Computed values

| Formula | Symmetry | System | Theory | Remark | E_ZPL (electron capture, initial charge -1) [eV] | Franck-Condon shift d_FC for capture of an electron by a center of charge -1 [eV] | Mean phonon energy ħω for electron capture at q = -1 [meV] | Classical barrier for nonradiative electron capture in the -1 charge state [eV] | PL band maximum ħω_max for radiative capture of a CBM electron in charge state -1 [eV] | FWHM at 300 K of the luminescence from electron capture by a centre of charge -1 [eV] |
|---|---|---|---|---|---|---|---|---|---|---|
| Ba7Zr(BO3)6 | R-3, No. 148 | barium-on-zirconium antisite | r²SCAN with HSE06 band edges | further charges may be stable | 3.95 | 1.02 | 74 | 2.09 | 2.93 | 0.69 |